With r²SCAN+U shifted to the HSE06 gap, we obtain for Li2WSi2O7 [P-1, no. 2] a calculated optical absorption onset relative to Eg of 1.63 eV, a direct absorption onset at α = 10 μm⁻¹ of 4.69 eV, an α_dir(589 nm) of 0.26 per μm and an ideal solar conversion efficiency of a 0.5 micron thick PV cell without phonon-assisted absorption of 3.9 %.